Simulation summary

Within r²SCAN, Ni5Te3 (Pmmn, no. 59) is found to have a net magnetic moment of 0.0 μB per atom.
Be8Se9 (C2, no. 5) was studied in r²SCAN+rVV10, where its net magnetic moment equals 0.0 μB per atom.
Co2Mn3As5 (P63/mmc, no. 194) was studied in r²SCAN, where its net magnetic moment equals 1.2 μB per atom.
InAg23BAs7S32 (P1, no. 1) was studied in r²SCANh, where its formation energy equals -0.2 eV per atom.
Cs2HfO2(O2) (Cmcm) was studied in r²SCAN, where its formation energy equals -2.3 eV per atom.
A (10-12)-oriented surface of Ti2ScB6 (R-3m, no. 166) was studied in r²SCAN, where its work function equals 4.0 eV.
Within DFT-LDA, Pt3LaSe4 (Pm-3n, no. 223) is found to have a net magnetic moment of 0.0 μB per atom.
LiAlO2 (Fd-3m) was studied in DD-r²SCANH, where its excess of the least direct gap over the band gap by DD-r2SCANH equals 0.03 eV.
Sr4Ti3Nb2O15 (R-3m) was studied in the study of doping limits (r²SCAN, against HSE06's band edges), where its p-type doping limit above the valence-band top equals 2.34 eV.
Within r²SCAN, HfMg2 (P-3m1, no. 164) is found to have a density of 5.71 g/cm³, an energy above competing phases of 108 meV/atom, a cohesive energy of 3.16 eV/atom and a states at Fermi level of 0.48 per eV per atom.
ZnIr4Ni3 (P-6m2, no. 187) was studied in r²SCAN, where its formation energy equals 0.0 eV per atom.
iron palladium (P4/nmm, no. 129) was studied in r²SCAN, where its formation energy equals -0.1 eV per atom.
A (0001)-oriented surface of InTa36Si17C18 (P-6m2, no. 187) was studied in r²SCAN, where its surface energy equals 2.2 J/m².
Within r²SCAN, Mn8Fe6Si4Bi5 (Cmmm, no. 65) is found to have a volume of 16 Å³ per atom.
GdBiO3 (P42/m) was studied in r²SCAN, where its bulk modulus equals 76 GPa.
CoWThSi2 (Cccm, no. 66) was studied in r²SCAN, where its shear modulus equals 74 GPa and its Young's modulus equals 191 GPa.
Within r²SCAN+rVV10, SrLa2Ni2B2ON2 (I4/mmm) is found to have a formation energy of -1.4 eV per atom.
Within r²SCAN, Zr2SbN2 (P-3m1) is found to have a volume of 17 Å³ per atom.
Within r²SCAN, Zn2TiLi (Fm-3m, no. 225) is found to have a volume of 15 Å³ per atom.
Within r²SCAN, Cu3Ni6Li3Si4 (F-43m, no. 216) is found to have a shear modulus of 80 GPa and a Young's modulus of 206 GPa.
Nb24C19O (P2, no. 3) (no spin) was studied in r²SCAN, where its calculated band gap equals 0.0 eV.
Within r²SCAN, Nb5Ge3B (P63/mcm) is found to have a shear modulus of 120 GPa and a Young's modulus of 301 GPa.
Ga2Li3N3 (R-3m, no. 166) was studied in HSE, where its formation energy equals -0.5 eV per atom.
Within r²SCAN, PtGeS (Pca21, no. 29) is found to have a volume of 17 Å³ per atom.
Within r²SCAN, Cr3Si-type trimolybdenum silicide (slab: large) (remark: +0.98 eV on another face) is found to have an adsorption energy of C by r2SCAN of 1.70 eV.
Within r²SCAN, NbTi4C4 (I4/m, no. 87) is found to have a density of 5.34 g/cm³, an energy above competing phases of 41 meV/atom, a cohesive energy of 7.06 eV/atom and a states at Fermi level of 0.42 per eV per atom.
Within r²SCAN, AgAsO3 (Pnn2) is found to have a formation energy of -0.9 eV per atom.
Within DFT-LDA, CrMoB2 (I41md, no. 109) is found to have a bulk modulus of 337 GPa.
Within r²SCAN, Mo2InCuO8 (C2/m, no. 12) is found to have a density of 4.34 g/cm³, an energy above competing phases of 38 meV/atom and a cohesive energy of 5.17 eV/atom.
PdNb (Pnma, no. 62) was studied in r²SCAN, where its volume equals 16 Å³ per atom.
Within r²SCAN+rVV10, a (001)-oriented surface of Au2BeO4 (I41/amd, no. 141) is found to have a semilocal electron affinity of 6.18 eV and a semilocal ionisation energy of 7.68 eV.
MoScBaKO6 (P4/nmm, no. 129) was studied in r²SCAN, where its volume equals 13 Å³ per atom.